When a 0.5-micrometre layer of Ga4AsP3 containing 1 × 10¹⁵ dopant atoms per cubic centimetre is calculated with PBE bands matched to HSE06, with golden-rule ionisation and PBE phonon scattering in an energy-diffusion equation, the field at which the hole impact ionization coefficient reaches 10⁴ cm⁻¹ is 0.443 MV/cm. We ran PBE bands matched to HSE06, with golden-rule ionisation and PBE phonon scattering in an energy-diffusion equation on a 0.65-micrometre layer of Al3GaSb4 containing 1 × 10¹⁵ dopant atoms per cubic centimetre and found that its field at which the hole impact ionization coefficient reaches 10⁴ cm⁻¹ is 0.280 MV/cm. We ran PBE bands matched to HSE06, with golden-rule ionisation and PBE phonon scattering in an energy-diffusion equation on 1.06 µm of InP, doped to 3e16 cm⁻³ and found that its field at which the hole impact ionization coefficient reaches 10⁴ cm⁻¹ is 0.392 MV/cm.